Simulation summary

monoclinic HfZrGe2O8 (space group C2), point defect In_Ge (site 1 of 2), 1 in 4
functional: TPSS
calculated widest gap near the Fermi level: 4.223 eV
calculated gap between filled and empty levels: 0.000 eV

tetragonal HfZrO4 (space group P-4m2), point defect Ti_Zr, 1 in 4
functional: RPBE
calculated widest gap near the Fermi level: 3.422 eV
calculated gap between filled and empty levels: 3.422 eV

rhombohedral ScLaBiFeO6 (space group R3)
functional: GGA-PBEsol
remark: not the ground state
calculated widest gap near the Fermi level: 0.802 eV
calculated gap between filled and empty levels: 0.802 eV

W2SSe3 (space group P3m1), neutral Se vacancy (site 3 of 3), 24-atom cell
functional: GFN1-xTB (tight binding)
calculated widest gap near the Fermi level: 0.297 eV
calculated gap between filled and empty levels: 0.297 eV

vacancy-ordered double perovskite Cs2PbCl6 (space group Fm-3m), point defect Sb_Pb, 1 in 4
functional: PBE+D3(BJ)
calculated widest gap near the Fermi level: 3.171 eV
calculated gap between filled and empty levels: 0.000 eV

tetragonal GeSi5N8 (space group I-4), neutral point defect V_Si (site 1 of 2), 28-atom cell
functional: HSE
calculated widest gap near the Fermi level: 2.812 eV
calculated gap between filled and empty levels: 1.240 eV
net spin moment of the cell: 4 μB
largest spin moment on one atom: 0.469 μB

trigonal Mg6S5Se (space group P3m1)
functional: HSE
calculated widest gap near the Fermi level: 3.804 eV
calculated gap between filled and empty levels: 3.804 eV

orthorhombic CdZn3S2Te2 (space group Cmm2), point defect As_Te, 12.5% As
functional: r²SCAN
calculated widest gap near the Fermi level: 0.947 eV
calculated gap between filled and empty levels: 0.000 eV